Calculated properties

When a (10-10)-oriented surface of AlGeO3 (space group P-31m) (16.8 Å slab) is calculated with LAK, the IP is 6.99 eV. We ran HISS on a (100)-oriented surface of Br2Cl4Rb2Ti (space group I4/mmm) (14.3 Å slab) and found that its IP is 8.05 eV. When a (100)-oriented surface of I5KRb4 (space group I4/mmm) (10.2 Å slab) is calculated with N12, the IP is 4.98 eV. When a (101)-oriented surface of GeSY (space group P4/nmm) (6.9 Å slab) is calculated with LDA, the IP is 5.14 eV.